HSE06@PBE gives cubic BaZrO3 in Pm-3m a theoretical band gap of 4.97 eV. Experiment gives it a band gap of 5.33 eV (cubic perovskite).
DFT-r2SCAN gives Sn$_{3}$Ge$_{2}$Pb$_{9}$ in R3m a density of states within about 0.4 eV of the Fermi level of 0.263 states/eV per atom.